First-principles data

crystal	symmetry	method	result
TlZnVO4	R3, No. 146	r2SCAN	ρ 5.16 g cm⁻³; ΔE vs. competing phases 13 meV/atom; atomisation energy per atom 4.79 eV/atom
NaCrVO6	C2	r2SCAN	E_form -2.13 eV/atom